crystal; space group; functional; result
TiCu2Be3; P6/mmm; PBEsol; "density 5.26 g/cc; density of states at the Fermi energy 0.34 per eV per atom"
tetragonal H₄PdTl₂; I4/mmm, No. 139; r2SCAN+rVV10; "density 8.24 g/cc; formation energy ΔEcp relative to the most competing phases 253 meV/atom; cohesion energy 2.47 eV/atom; density of states at the Fermi energy 0.22 per eV per atom"
monoclinic AuCl₄Tl; C2/c, No. 15; r2SCAN+rVV10; "density 5.53 g/cc; formation energy ΔEcp relative to the most competing phases -39 meV/atom; cohesion energy 2.69 eV/atom"
NiTeO4; P21/c; r2SCAN+rVV10; "density 6.39 g/cc; formation energy ΔEcp relative to the most competing phases -54 meV/atom; cohesion energy 4.32 eV/atom"
triclinic BaF₂O₇Si₂Y₂; P1̄, No. 2; r2SCAN+rVV10; "density 4.70 g/cc; formation energy ΔEcp relative to the most competing phases -10 meV/atom; cohesion energy 6.74 eV/atom"
tetragonal Be₂CLaPt₂; I4/mmm, No. 139; r²SCAN; "density 10.43 g/cc; cohesion energy 5.75 eV/atom; density of states at the Fermi energy 0.281 per eV per atom"
LiSb2; P4/mbm; r²SCAN; "density 5.77 g/cc; formation energy ΔEcp relative to the most competing phases 86 meV/atom; cohesion energy 2.47 eV/atom; density of states at the Fermi energy 0.39 per eV per atom"
hexagonal AlH₂Si₃Th₃; P6̄2m, No. 189; r²SCAN; "density 7.35 g/cc; formation energy ΔEcp relative to the most competing phases 69 meV/atom; cohesion energy 5.06 eV/atom; density of states at the Fermi energy 0.37 per eV per atom"